{"compound": "Ge1 Sb1 Sc1 Se4", "space_group": "#119", "method": "GGA-PBEsol", "formation energy [eV/atom]": -0.68}